First-principles data

Q: What does rev-vdW-DF2 give for the reaction cyclo[C(CH3)(Si)CHCHCHCH]* → (MeCp)* + Si* on Si-terminated ZrSi2(021) (axes c < a < b)?
A: The C–Si distance in the transition state, breaking bond is 2.37 angstrom, the absolute value of the transition-state imaginary frequency, frozen slab is 46 cm^-1, the net Bader charge of the adsorbate at the transition state is -0.41 e and the ZPE correction to E_a,fwd is -0.02 eV.

Task: estimate the rev-vdW-DF2 result for the elementary step SiCH3* → CH3* + Si* on the Al/Cu-terminated θ-CuAl2(101) surface.
Answer: C–Si distance in the transition state, breaking bond 2.39 angstrom, absolute value of the transition-state imaginary frequency, frozen slab 248 cm^-1, net Bader charge of the adsorbate at the transition state -1.53 e and ZPE correction to E_a,fwd -0.04 eV

Q: What does rev-vdW-DF2 give for the reaction SiClCH3* → CH3* + SiCl* on Si-terminated Mo5Si3(110)?
A: The C–Si distance in the transition state, breaking bond is 2.27 angstrom, the absolute value of the transition-state imaginary frequency, frozen slab is 316 cm^-1, the net Bader charge of the adsorbate at the transition state is -0.43 e and the ZPE correction to E_a,fwd is -0.05 eV.

Q: What does rev-vdW-DF2 give for the reaction SiH3CH3* → CH3* + SiH3* on Si-terminated Mo3Si(110) precovered with 3.0 CO per nm² (1.35 nm² cell)?
A: The C–Si distance in the transition state, breaking bond is 2.25 angstrom, the absolute value of the transition-state imaginary frequency, frozen slab is 282 cm^-1, the net Bader charge of the adsorbate at the transition state is -0.55 e and the ZPE correction to E_a,fwd is -0.05 eV.